Computed values

α-cristobalite SiO2(101) with 4.9 single silanols per nm², band of the O-H stretch of OH bonded to Hf (the highest in wavenumber of 3 such; one mode per cell) at the reacting site before the step Hf-O-H* + AlMe3 → Hf-O-AlMe2* + CH4 (earlier: HfCl4 binds at O-H and loses Cl as HCl, then H2O replaces the grafted group's Cl with OH, releasing HCl (three times)), 1.6 nm² cell
functional: r2SCAN+rVV10
remark: such values missed their lab check in r2SCAN+rVV10
band position (harmonic approximation): 3928 cm-1
Morse estimate of the anharmonic vibrational wave number: 3743 cm-1
harmonic wavenumber with deuterium substituted for hydrogen: 2864 cm-1

β-Si₃N₄(0001) (NH₂: 6.0 nm⁻², NH: 6.0 nm⁻²), band of the rock of CH3 bonded to C (mixed with the twist of CH2 bonded to C and Si; one mode per cell) at the reacting site after the step N-H* + Si(nPr)(OMe)3 → N-Si(nPr)(OMe)2* + MeOH, 1.5 nm² per periodic cell
functional: rev-vdW-DF2
remark: such values missed their lab check in r2SCAN+rVV10; the product may have lower forms
band position (harmonic approximation): 1199 cm-1

bare Rh(111), band of the antisymmetric C-H stretch of CH3 bonded to two Rh (one mode per cell) at the reacting site before the step Me* + H* → CH4 (earlier: CH4 dissociates at a bond to H), 1.0 nm² cell
functional: rev-vdW-DF2
remark: such values missed their lab check in r2SCAN+rVV10
band position (harmonic approximation): 2997 cm-1

Si(100)-(2×1) with the dangling bond of each dimer atom saturated by H, band of the C-H stretch of CH bonded to two C (2 modes per cell) at the reacting site after the step Si-H* + Ir(acac)3 → Si-Ir(acac)2* + Hacac, 1.2 nm² per periodic cell
functional: PBEsol
remark: the product may have lower forms
intensity-weighted band center in the harmonic approximation: 3106 cm-1

ZB InP, complex of a B-on-In substitution and interstitial H, charge -1, C3v symmetry, local vibrational mode: the highest of 7 found about its light atoms, mainly a stretch of B-H
functional: PBEsol at r2SCAN's lattice
remark: the defect has a further local mode, which wasn't calculated
harmonic frequency calculated in the 64-atom host supercell with one k-point: 2296 cm-1

bare molybdenum (110) substrate, band of the antisymmetric C-H stretch of CH2 bonded to C and Ru (2 modes per cell) at the reacting site after the step Ru(dmbd)(CO)3 → Ru(dmbd)(CO)2* + CO* (dmbd = 2,3-dimethylbutadiene), 1.1 nm² per periodic cell
functional: rev-vdW-DF2
remark: such values missed their lab check in r2SCAN+rVV10; the product may have lower forms
intensity-weighted band center in the harmonic approximation: 3105 cm-1

monoclinic HfO₂(001) after amination, bearing bridging NH₂ at 3.8 nm⁻² and bridging OH at 3.8 nm⁻², band of the scissor of NH2 bonded to two Hf (2 modes per cell) at the reacting site after the step N-H* + HfCl4 → N-HfCl3* + HCl, 1.1 nm² per periodic cell
functional: PBEsol
remark: such values missed their lab check in r2SCAN+rVV10; the product may have lower forms
intensity-weighted band center in the harmonic approximation: 1498 cm-1

amorphous InGaZnO₄ with a surface OH density of 6.9 nm⁻², band of the Ga-O stretch of OH bonded to Ga (one mode per cell) at the reacting site before the step O-SiH2(NEt2)* + H2O → O-SiH2(OH)* + HNEt2 (earlier: SiH2(NEt2)2 binds at O-H and loses NEt2 as HNEt2), 1.2 nm² per periodic cell
functional: PBEsol
remark: such values missed their lab check in r2SCAN+rVV10; one small patch, and a learned potential made the glass
band position (harmonic approximation): 587 cm-1